| Compound | Symmetry | System | Method | Result | experimental value |
|---|---|---|---|---|---|
| SiO2 | C2, No. 5 | (010) in-plane biaxial strain of -0.8% | evGW0@r2SCAN | calculated band gap 9.2 eV | unstrained SiO2 (phase not stated): band gap 9.0 eV (300 K) |
| SrCa2SSe2 | Immm, No. 71 | (001) in-plane biaxial strain of -2.4% | DFT (PBEsol) | lowest optical phonon at the zone centre (negative if imaginary) 110.9 cm⁻¹; mean electronic relative permittivity 5.616; long-wavelength refractive index (mean over directions) 2.370 | - |